Q: What does DFT (PBEsol) give for tetragonal CuAgZnSnS₄ (I4̄) (remark: without LO-TO splitting)?
A: The highest-frequency Γ mode without LO–TO splitting is 329 cm⁻¹.

Task: estimate the PET-OMat-S (machine-learned potential) result for Ca2PdAu (Fm-3m) (-0.5% biaxial strain in the (110) plane) (remark: without LO-TO splitting).
Answer: highest-frequency Γ mode without LO–TO splitting 205 cm⁻¹